Compound  Space group  Case  Theory  Calculated band-gap energy [eV]  lab value
AgCsSe  Cmcm  -  HSE06 hybrid DFT  2.7  -
AsN₉  R3̄  -  r2SCAN+D3(BJ)  3.5  -
AgBiCsRb  Ama2  -  HSE06 hybrid DFT  1.2  -
Pb₂S₂SeZn  Cmc2₁  -1.5% biaxial strain in the (001) plane  HSE06 hybrid DFT  1.5  -
chalcopyrite ZnSiAs2  I-42d  -3.6% biaxial strain in the (110) plane  HSEsol  1.2  unstrained ZnSiAs2 (chalcopyrite, I-42d): band gap = 1.7 eV (300 K, direct)
GaLiRhZn  Pm  +1.5% uniaxial strain along [001]  DFT (PBEsol)  0.0  -
Pb₃SSn₃Te₅  Cm  -1.6% biaxial strain in the (001) plane  DFT (PBEsol)  0.0  -
Gd2C  R-3m  -3% uniaxial strain along [0001], other dimensions held  PBEsol+U  0.0  -